Simulation summary

When one Ne atom in Al<sub>2</sub>SiO<sub>5</sub> glass (at one cell's bottleneck, in a ring of 4 Al, 2 Si and 6 O atoms, centred 1.43 Å from the nearest atom of the undisturbed glass, closest contact Ne to O 2.23 Å, at the transition state) is calculated with r2SCAN+rVV10 (remark: a learned potential made the glass), the Bader effective charge of neon is -0.06 e, the largest single-atom displacement of the glass network is 0.88 angstrom and the strain energy of the glass network is 1.07 eV.
When one Ne atom in amorphous Zr2Al2O7 (at one cell's lowest site, centred 2.55 Å from the nearest atom of the undisturbed glass, closest contact Ne to O 2.59 Å, at rest) is calculated with r2SCAN+rVV10 (remark: a learned potential made the glass), the Bader effective charge of neon is -0.05 e, the largest single-atom displacement of the glass network is 0.07 angstrom and the strain energy of the glass network is 0.02 eV.
When one Ne atom in ZnSnO<sub>3</sub> glass (static geometry at the minimum-energy site of one simulation cell, centre 2.44 Å from the closest atom of the guest-free glass, closest contact Ne···O = 2.53 Å) is calculated with r2SCAN+rVV10 (remark: a learned potential made the glass; the energy may include a settling of the glass), the Bader effective charge of neon is -0.05 e, the largest single-atom displacement of the glass network is 0.42 angstrom and the strain energy of the glass network is 0.07 eV.